DFT results

When ScCuSi (TiNiSi type, Pnma) is measured, the density is 4.81 g/cm³ (X-ray density, X-ray diffraction). We ran r2SCAN on ScCuSi [P63/mmc] and found that its density is 4.741 g/cm³, its mean distance to the nearest neighbour is 2.515 Å, its lattice constant a is 4.039 Å, its lattice constant c is 6.772 Å and its mean distance from Sc to its 12 nearest neighbours is 2.882 Å.
We ran r2SCAN on Nb3Ru [Cmcm, no. 63] and found that its energy of formation is -0.24 eV per atom.
When TiV3 [P4/nmm, no. 129] is calculated with PET-MAD-S 1.6 (machine-learned potential), the shear modulus (Hill average) is 23.33 GPa, the Young's modulus (Hill average) is 65.48 GPa, the elastic constant C11 is 180.5 GPa, the elastic constant C12 is 80.09 GPa, the elastic constant C13 is 84.15 GPa and the elastic constant C33 is 161.7 GPa.
When YbPtPb2 [P4/mmm, no. 123] is calculated with rVV10+SOC, the volume is 24.6 Å³ per atom.
We ran LDA on Ta2AsP [Imm2, no. 44] (3 + 3 superlattice) and found that its density of states within about 0.4 eV of the Fermi level is 0.204 states/eV per atom.
We ran rev-vdW-DF2 on niobium(IV) sulfide (NbS2) [R-3m, no. 166] and found that its density of states within about 0.4 eV of the Fermi level is 0.516 states/eV per atom.
When RbScSeS [Pm, no. 6] (1 + 1 superlattice) is calculated with revTPSS (remark: doubtful), the hole mass (harmonic mean over directions) is 0.485 m_e.
When scandium monoselenide (ScSe) [P63/mmc, no. 194] is calculated with optB88-vdW, the density of states within about 0.4 eV of the Fermi level is 0.548 states/eV per atom.